With RPBE on r2SCAN geometries, we obtain for vacancy-mediated migration of Os in TiSi (titanium monosilicide) (space group Pnma) (substituting for Ti, with an Ti vacancy partner, cell setting b < c < a) (remark: not checked against measurements; activation energies built on it missed their lab check) a migration energy along [010] of 3.09 eV, an upper bound on the migration barrier for three-dimensional diffusion of 3.52 eV and an E_saddle,max (solute hops) − E_min (solute–vacancy pair) of 2.60 eV.
With GGA-PBEsol, we obtain for Y-vacancy-assisted migration of Y-site Be in cubic yttrium(III) oxide (path: the lowest for long-range travel, charge -4) (remark: the pair may not be bound; not checked against measurements) a migration energy barrier of 2.34 eV.
Calculations on W hopping between interstitial positions in Mo3Si (trimolybdenum silicide) (space group Pm-3n) with optB86b-vdW on r2SCAN geometries (remark: not checked against measurements) yield a migration energy for three-dimensional diffusion of 1.53 eV, a dissolution energy of W at the rate-limiting saddle point (reference: bulk tungsten) of 8.87 eV, a ΔE (true interstitial − most stable form, on a host atom's site) of 0.81 eV and an interstitial migration energy Em along a path that never takes a substitutional site of 1.05 eV.
Calculations on diffusion of the pair of substitutional Si and a vacancy on Ti sites along the Σ13 (510)[001] symmetric tilt grain boundary in rock-salt TiN with GGA-PBEsol (remark: not checked against measurements; not relaxed in its magnetic state) yield a migration barrier along [001] of 2.44 eV, a lowest activation energy for migration along the boundary minus that in the bulk of -1.53 eV and a migration barrier in the easiest direction minus the bulk's, plus the segregation energy of -2.73 eV.
Calculations on Si hopping between interstitial positions in HfC (hafnium(IV) carbide) (space group Fm-3m) with HSE06 on r2SCAN geometries (remark: not checked against measurements; a hybrid on so coarse a k-mesh is unreliable in a metal) yield a migration energy for three-dimensional diffusion of 2.87 eV.
Calculations on Ga hopping between interstitial positions in RhSi (rhodium monosilicide) (space group Pnma) (c > a > b) with optB86b-vdW on r2SCAN geometries (remark: not checked against measurements) yield a migration energy along [010] of 0.53 eV, an in-plane migration barrier, (100) plane of 0.92 eV, a migration energy for three-dimensional diffusion of 1.65 eV, a dissolution energy of Ga at the rate-limiting saddle point (reference: bulk gallium) of 2.89 eV, a ΔE (true interstitial − most stable form, on a host atom's site) of 0.48 eV and an interstitial migration energy Em along a path that never takes a substitutional site of 1.50 eV.
With optB86b-vdW on r2SCAN geometries, we obtain for Rh migration by the vacancy mechanism in Ta2N (space group P-31m) (on Ta's site, paired with a vacancy of Ta) (remark: not checked against measurements; activation energies built on it missed their lab check) an in-plane migration barrier, (001) plane of 3.18 eV, an upper bound on the migration barrier for three-dimensional diffusion of 3.72 eV and an E_saddle,max (solute hops) − E_min (solute–vacancy pair) of 1.66 eV.
With RPBE, we obtain for diffusion of the pair of substitutional Cl and a vacancy on Si sites along the (011) twin boundary in C54 TiSi2 (a < b < c) (remark: not checked against measurements) a migration barrier along [100] of 2.32 eV, a migration barrier along [01-1] of 2.01 eV, a lowest activation energy for migration along the boundary minus that in the bulk of 0.88 eV and a migration barrier in the easiest direction minus the bulk's, plus the segregation energy of -0.19 eV.
With RPBE, we obtain for Pt-vacancy-assisted migration of Pt-site Al in face-centered cubic platinum (path: the lowest for long-range travel) a migration energy barrier of 1.03 eV.
With GGA-PBEsol, we obtain for diffusion of the pair of substitutional Cu and a vacancy on Ta sites along the (10-12) twin boundary in WC-type TaN (remark: not checked against measurements; the defect probably lies lower away from the boundary) a migration barrier along [1-210] of 3.50 eV and a migration barrier along [10-1-1] of 4.74 eV.
Calculations on Os migration by the vacancy mechanism in RuSi (space group Pm-3m) (on Ru's site, paired with a vacancy of Ru) with RPBE on r2SCAN geometries (remark: not checked against measurements; sensitive to the numerical settings; activation energies built on it missed their lab check) yield a migration energy for three-dimensional diffusion of 4.20 eV and an E_saddle,max (solute hops) − E_min (solute–vacancy pair) of 4.20 eV.
Calculations on vacancy-mediated migration of Ag in ZrC (zirconium(IV) carbide) (space group Fm-3m) (substitutional on the C site, paired with V_C) with HSE06 on r2SCAN geometries (remark: not checked against measurements; a hybrid on so coarse a k-mesh is unreliable in a metal; activation energies built on it missed their lab check) yield a migration energy for three-dimensional diffusion of 3.32 eV.
With r²SCAN, we obtain for diffusion of the pair of substitutional Pd and a vacancy on Ni sites along the Σ5 (310)[001] symmetric tilt grain boundary in CsCl-type NiAl (remark: not checked against measurements; a path might leave an antisite behind; a lower path may exist) a migration barrier along [1-30] of 3.32 eV, a lowest activation energy for migration along the boundary minus that in the bulk of -0.83 eV and a migration barrier in the easiest direction minus the bulk's, plus the segregation energy of -1.60 eV.
Calculations on Pd hopping between interstitial positions in Ti (titanium) (space group P63/mmc) with optB86b-vdW on r2SCAN geometries (remark: not checked against measurements; a lower path may be missing; activation energies built on it missed their lab check) yield an in-plane migration barrier, (001) plane of 0.38 eV and an upper bound on the migration barrier for three-dimensional diffusion of 0.38 eV.
Calculations on diffusion of the interstitial O along the Σ5 (310)[001] symmetric tilt grain boundary in fluorite NiSi2 with GGA-PBEsol (remark: not checked against measurements) yield a migration barrier along [001] of 1.22 eV, a migration barrier along [1-30] of 1.67 eV, a lowest activation energy for migration along the boundary minus that in the bulk of 0.48 eV and a migration barrier in the easiest direction minus the bulk's, plus the segregation energy of -1.11 eV.
Calculations on vacancy-mediated migration of Zr in MoN (molybdenum mononitride) (space group Pnma) (substituting for Mo, with an Mo vacancy partner, cell setting b < c < a) with PBEsol on r2SCAN geometries (remark: not checked against measurements; the perfect host can distort, which makes this less sure; a structure wasn't relaxed in its final electronic state; activation energies built on it missed their lab check) yield a migration energy along [010] of 3.49 eV, an upper limit of the migration energy within the (100) plane of 3.54 eV, an upper bound on the migration barrier for three-dimensional diffusion of 3.54 eV and an E_saddle,max (solute hops) − E_min (solute–vacancy pair) of 2.63 eV.